Simulation summary

* Ru(0001) (clean surface), ordered monolayer of the carboxylic acid C13H26O2 (R-COOH → RCOO* + ½ H2, R = dodecyl), 5.29 molecules per nm², 1 per cell: BEEF-vdW on rev-vdW-DF2 geometries (remark: not checked against measurements) average reaction energy per adsorbate (uncoated surface and gas as reference, negative = favourable) -1.86 eV, work function of the bare surface 5.23 eV
* (111)-oriented silicon passivated with one hydrogen atom on each topmost atom, ordered monolayer of the alkene C13H26 (Si-H* + R-CH=CH2 → Si-CH2CH2R*, R = undecyl), 3.13 molecules per nm², 2 per cell: rev-vdW-DF2 (remark: not checked against measurements) average reaction energy per adsorbate (uncoated surface and gas as reference, negative = favourable) -2.22 eV, reaction energy per unit area relative to the uncoated surface and gas-phase molecules (negative = favorable) -6.9 eV/nm²
* Ir(111) (clean surface), ordered monolayer of the thiol C18H38S (R-SH → RS* + ½ H2, R = octadecyl), 3.93 molecules per nm², 1 per cell: optB88-vdW on rev-vdW-DF2 geometries (remark: not checked against measurements; a thicker slab probably binds a little more strongly) average reaction energy per adsorbate (uncoated surface and gas as reference, negative = favourable) -3.79 eV
* Cu(100) (clean surface), ordered monolayer of the carboxylic acid C7H6O2 (R-COOH → RCOO* + ½ H2, R = phenyl), 3.94 molecules per nm², 2 per cell: optB88-vdW on rev-vdW-DF2 geometries (remark: not checked against measurements) average reaction energy per adsorbate (uncoated surface and gas as reference, negative = favourable) -1.49 eV
* bare Mo(110), ordered monolayer of the alkyne C20H38 (R-C≡CH → RCC* + ½ H2, R = octadecyl), 4.77 molecules per nm², 1 per cell: BEEF-vdW on rev-vdW-DF2 geometries (remark: not checked against measurements) average reaction energy per adsorbate (uncoated surface and gas as reference, negative = favourable) -4.10 eV, work function of the bare surface 4.79 eV
* hydroxylated α-Al2O3(0001), with 15.3 bridging OH per nm², ordered monolayer of the aminosilane C14H16F17NSi (O-H* + R-SiMe2(NMe2) → O-SiMe2R* + HNMe2, R = 1H,1H,2H,2H-perfluorodecyl), 2.56 molecules per nm², 2 per cell: optB88-vdW on rev-vdW-DF2 geometries (remark: not checked against measurements) average reaction energy per adsorbate (uncoated surface and gas as reference, negative = favourable) -1.49 eV
* clean TiN(100), ordered monolayer of the alkyne C10H18 (R-C≡CH → RCC* + ½ H2, R = octyl), 3.74 molecules per nm², 1 per cell: optB88-vdW on rev-vdW-DF2 geometries (remark: not checked against measurements) average reaction energy per adsorbate (uncoated surface and gas as reference, negative = favourable) -1.28 eV
* bare m-WO3(001) surface, ordered monolayer of the amine C8H19N (R-NH2 → RNH2*, R = octyl), 3.69 molecules per nm², 2 per cell: BEEF-vdW on rev-vdW-DF2 geometries (remark: not checked against measurements) average reaction energy per adsorbate (uncoated surface and gas as reference, negative = favourable) -1.52 eV